Simulation summary

| Crystal | Space group | Case | Functional | Remark | Result | measured |
|---|---|---|---|---|---|---|
| Pd2AuCuSn4 | P-3m1 | (10-10) surface, 10.7 Å film | r²SCAN | - | density of states within about 0.2 eV of the Fermi level 0.481 states/eV per atom | - |
| Cd2Zn3S2Te3 | R3m | (11-20) surface, 4.2 Å film | vdW-DF-cx | doubtful: it includes the strain energy of another functional's geometry | surface energy 0.36 J/m2 | - |
| Rh4InSe8(001) slab | F-43m, no. 216 | 15.8 Å slab | HSE | - | density of states within about 0.2 eV of the Fermi level 0.315 states/eV per atom | - |
| Cu4ZnAl | C2/m | (010) surface, 5.2 Å film | GGA-PBEsol | - | surface energy 1.73 J/m2 | - |
| InSnSe3 | P-1, no. 2 | neutral Se on the In site, 30-atom supercell, elemental reference states | PET-OMat-S (machine-learned potential) | - | formation energy 1.93 eV | - |
| Pt2CoNi3Cu2Ru8 | I4mm, no. 107 | - | SevenNet-l3i5 (machine-learned potential) | - | formation energy 0.20 eV/atom | - |
| KLiS(11-20) slab | P6_3/mmc, no. 194 | 6.2 Å slab | r2SCAN+D3(BJ)-ATM | - | surface energy 0.66 J/m2 | - |
| Ir5Pt(110) slab | P4/mmm, no. 123 | 3.8 Å slab | r2SCAN+SOC | doubtful | density of states within about 0.2 eV of the Fermi level 1.741 states/eV per atom | - |
| Zr5Sn3P | P6_3/mcm, no. 193 | substitutional Bi on the P site, 1 out of 4 | GGA-PBEsol | - | density of states within about 0.4 eV of the Fermi level 0.507 states/eV per atom | - |
| HgZn2SeTe2 | P3m1 | neutral Cu interstitial, 36-atom cell, from the pure elements | optPBE-vdW | doubtful: it includes the strain energy of another functional's geometry | formation energy 1.43 eV | - |
| Nb2VGe6 | C222, no. 21 | - | SG4 | - | computed band gap 0.00 eV | - |
| GdFe2B2 | I4/mmm | (100) surface, 3.6 Å film | HSE | - | density of states within about 0.2 eV of the Fermi level 0.388 states/eV per atom; spin polarisation near the Fermi level 35.84 %; largest spin moment on one atom 6.996 μB | - |
| HfMn4In | F-43m, no. 216 | neutral In on the Hf site, supercell of 24 atoms | r²SCAN | - | density of states within about 0.4 eV of the Fermi level 0.601 states/eV per atom; spin polarisation near the Fermi level -13.06 %; largest spin moment on one atom 3.734 μB | - |
| In3GaTe4(11-20) slab | R-3m, no. 166 | 4.3 Å slab | HISS | - | computed band gap 1.20 eV | - |
| Ba2BiI | R-3m, no. 166 | - | GGA-PBEsol | - | computed smallest direct gap 0.833 eV | - |
| InGa3Al4SbAs7 | P1, no. 1 | - | PET-OMAD-S (machine-learned potential) | - | volume 24.2 Å³/atom | - |
| CdZn2S3(100) slab | Imm2, no. 44 | 5.8 Å slab | rev-vdW-DF2 | - | electron affinity 4.05 eV | - |
| NbV5C4 | P4/m, no. 83 | - | HSE | - | volume 9.6 Å³/atom | - |
| ZrTaRu(100) slab | I4mm, no. 107 | 11.1 Å slab | GGA-PBEsol | - | density of states within about 0.2 eV of the Fermi level 0.748 states/eV per atom | - |
| CsCl-type LaAg | Pm-3m, no. 221 | - | r2SCAN+SOC | - | formation energy -0.26 eV/atom | - |
| Ti4NbC3N2 | R-3m | neutral C-on-N antisite, 40-atom cell | HSE | - | density of states within about 0.4 eV of the Fermi level 0.226 states/eV per atom | - |
| MgHg2Se3 | Cm | - | B3PW91 | - | volume 28.7 Å³/atom | - |
| NiCu3(100) slab | I4/mmm, no. 139 | 8.9 Å slab | WC | - | computed band gap 0.00 eV | bulk Cu0.75Ni0.25 (alloy, Fm-3m): band gap 0 eV (metallic, no gap) |
| IrRhIn2 | Fm-3m, no. 225 | - | PET-MAD-S 1.6 (machine-learned potential) | - | bulk modulus 156 GPa | - |